Calculated properties

PBE gives the (110) surface of Ti2N2O in Cmc21 (20.8 Å film) (remark: doubtful: the cells may differ in a second way, such as a distortion that only some of them made, so their differences needn't come from the stated change) an ionization potential (IP) of 3.8 eV.
PBE+D3(BJ) predicts that an isolated sheet of ordered W0.5Mo0.5O2 in Cm (2-layer stack) has an ionization potential (IP) of 6.4 eV.